Calculated properties

[vdW-DF2] SiH3(NMe2) adsorbed on bare NiAl(110), coverage 1.08 per nm², intact: length of the shortest adsorbate-to-surface Si-Ni bond = 2.35 Å
[rev-vdW-DF2] SiH3F on Ni-terminated δ-Ni2Si(100), axes b < a < c: d(Si_ads–Ni_surf), shortest = 2.32 Å, d(H_ads–Ni_surf), shortest = 1.52 Å, intramolecular F–Si bond length of the adsorbed species = 1.62 Å, longest Si–H bond in the adsorbed species = 1.80 Å
[rev-vdW-DF2] clean NiSi(010) with adsorbed SiH3(NiPr2), face indexed in Pnma with b the shortest axis, associative (non-dissociative) adsorption at 0.89 nm⁻² (remark: may include a relaxation of the slab itself; the thin slab distorts; the surface is metastable, as it has a lower form): length of the shortest adsorbate-to-surface Si-Ni bond = 2.22 Å